DFT results

When α-bismuth tantalate is calculated with HSE06, the energy of formation is -2.26 eV per atom.
When ZnBe2Te3 (Imm2, no. 44) (temperature: 300) is calculated with HSE06, the lattice thermal conductivity in its best direction at 300 K by the Boltzmann equation in HSE06 is 24.94 W/(m K), the mean lattice thermal conductivity with one isotope of each element at 300 K by the Boltzmann equation in HSE06 is 23.62 W/(m K), the share of the heat-carrying phonons' scattering that is by four-phonon collisions at 300 K by the Boltzmann equation in HSE06 is 8.1 %, the free path beyond which half of the heat is carried at 300 K by the Boltzmann equation in HSE06 is 165.3 nm, the lattice thermal conductivity along a at 300 K by the Boltzmann equation in HSE06 is 19.00 W/(m K) and the lattice thermal conductivity along b at 300 K by the Boltzmann equation in HSE06 is 24.94 W/(m K).